Calculated properties

CaV₄S₈ [F4̄3m] was studied in DFT-LDA, where its TDDFT reflectance at 58.4 nm equals 13.8 %, its TDDFT reflectance at 30.4 nm equals 0.21 %, its 1/α at 58.4 nm (TDDFT) equals 12.9 nm and its 1/α at 30.4 nm (TDDFT) equals 48.2 nm.

Al₂Ir₂O₇ [I4̄m2] was studied in r2SCAN meta-GGA, where its TDDFT reflectance at 58.4 nm equals 10.0 %, its TDDFT reflectance at 30.4 nm equals 2 %, its 1/α at 58.4 nm (TDDFT) equals 7.1 nm and its 1/α at 30.4 nm (TDDFT) equals 13.4 nm.

B2 IrGa was studied in DFT-LDA, where its TDDFT reflectance at 58.4 nm equals 13.8 %, its TDDFT reflectance at 30.4 nm equals 1.56 %, its 1/α at 58.4 nm (TDDFT) equals 9.1 nm and its 1/α at 30.4 nm (TDDFT) equals 12.6 nm.